Simulation summary

## InGaZnO₄ (amorphous, low density, 5.24 g/cm³), Ga atom (bonded to 4 O; 2.73 Å from the defect) at interstitial H (charge -1; as H on metal; nearest metals Ga at 1.6 Å, In at 2.7 Å, Ga at 2.7 Å, Ga at 2.9 Å and Zn at 2.9 Å)
DFT-r2SCAN results
remark: not checked against measurements; a learned potential made the glass; usually not the lowest form at this charge; without the cell's charged background, about 0.2 eV higher per unit of positive charge; with the core hole its sign may differ
ΔEB(Ga 1s, initial state) with respect to the pristine-film Ga average: 0.46 eV
initial-state gallium 1s core-electron binding energy minus that of the same atom without the defect: -0.08 eV

## Co2Al9 (P21/c)
optB88-vdW//rev-vdW-DF2 results
remark: not checked against measurements
temperature-dependent free energy of formation evaluated at 200 °C in the harmonic approximation: -0.333 eV atom⁻¹
temperature-dependent free energy of formation evaluated at 300 °C in the harmonic approximation: -0.329 eV atom⁻¹
temperature-dependent free energy of formation evaluated at 400 °C in the harmonic approximation: -0.325 eV atom⁻¹

## amorphous Al2O3 with 7.2 OH per nm², TiCl4 adsorbed, 1.11 nm² cell, gas at 10 Pa
transition-state theory on HSE06-D3(BJ)//r²SCAN+rVV10 results
remark: not checked against measurements; one patch of a glass that a learned potential made; the slab has a lower form
common logarithm of the fraction of sites occupied by the intact molecule at equilibrium at 250 °C, disregarding reactions: 0.0

## alpha-quartz SiO₂, Pb replacing Si, charge +1, spin 1/2, about C1 symmetry, nucleus: O with 2 Si at 1.59 to 1.64 Å, 2.54 Å from the atom with the most spin
PBEsol on HSE06 geometries results
remark: HSE06, which gave the structure, may spread the hole too far
isotropic ¹⁷O hyperfine constant A_iso: -4.28 MHz
oxygen-17 anisotropic hyperfine constant b, defined by A∥ = a + 2b: -13.8 MHz
CQ(¹⁷O): -4.28 MHz
spin density integrated over the atom's Voronoi cell: 0.084 electrons